Calculated properties

* FMnNbO₃ in P2₁/m: r2SCAN+U electron effective mass along [010] 1.1 m_e, effective electron mass at 15° to the [10−1] direction 46 m_e
* D019 Fe3Sn in P63/mmc: r2SCAN DOS at the Fermi level 0.56 per eV per atom